In5P4As in Imm2
functional: DFT-r2SCAN
remark: without LO-TO splitting
maximum zone-center phonon frequency (no LO-TO splitting): 335 cm⁻¹

dititanium carbide in P-31m
functional: DFT-HSE06
calculated energy gap: 0.00 eV

NiPd3Si8 in Pm-3m
functional: DFT-PBEsol
cell volume per atom: 15.2 A^3/atom

TiTa2N3 in P63/mmc
functional: PBEsol+DMFT
largest screened d-shell local moment in the paramagnetic phase: 0.177 Bohr magnetons
highest instantaneous on-site magnetic moment of the d electrons: 1.427 Bohr magnetons
quasiparticle mass enhancement 1/Z: 1.118

AlY3N in Pm-3m, +1.6% biaxial strain parallel to (111)
functional: DFT-r2SCAN
room-temperature resistivity: 27.2 μΩ-cm

AgHf in Pmma
functional: vdW-DF-cx
density of states within about 0.2 eV of the Fermi energy: 0.965 states/eV per atom
average electron speed at the Fermi level: 3.481 10⁵ m/s

Bi2MgSrCs2 in P-4m2
functional: DFT-PBEsol
formation energy: -0.61 eV atom⁻¹

MgBa2Sb2 in Cmc21
functional: DD-r2SCANH
calculated lowest direct bandgap: 1.792 eV